BaAg8Al4 (I4/mmm)
functional: r2SCAN, from the Fermi surface
⟨ħω_p⟩: 4.81 eV